DFT results

tetragonal Ti3MoRu2 in P4/mmm, no. 123, (110) face, 8.7 Å film by GGA-PBEsol → work function φ 4.5 eV
TaGe2 in P6222, (11-20) surface, 4.1 Å film by HSE → work function φ 4.6 eV